Simulation summary

Compound; System; Method; Remark; Result
V_Mo near the a-HfO2/1L-MoS2 interface; 3.1 Å from interface 2 on the monolayer MoS2 side, 6-fold S-coordinated site; r2SCAN+rVV10; "one site in one model; the carrier is trapped on other atoms nearby; not converged with the cell's size; the same calculation in HSE06 missed its lab check"; "transition level above valence band of monolayer MoS2 (+1/-1) 0.75 eV; transition level above valence band of monolayer MoS2 (-1/-2) 1.19 eV; transition level above valence band of monolayer MoS2 (-2/-3) 1.64 eV"
O vacancy in the near-interface region of amorphous Al2O3 on a single MoS2 layer; 6.3 Å deep in the a-Al2O3 layer measured from interface 2, bonded to 3 Al; HISS; "one site in one model; one charge is only metastable; includes a wider rearrangement of the stack; not converged with the cell's size; a lower structure may be missing; the same calculation in HSE06 missed its lab check"; transition level above valence band of monolayer MoS2 (+2/0) 3.59 eV
O vacancy in the near-interface region of amorphous SiO2 on a single MoS2 layer; 5.1 Å deep in the a-SiO2 layer measured from interface 1, bonded to 2 Si; HISS; "one site in one model; not converged with the cell's size; the same calculation in HSE06 missed its lab check"; transition level above valence band of monolayer MoS2 (+2/0) 0.22 eV